Computed values

CaBi₄O₈ [P1̄]
functional: r²SCAN
density ρ: 7.66 g/cc
signed distance to the hull of all other phases (positive above): 130 meV atom⁻¹
atomisation energy per atom: 4.01 eV atom⁻¹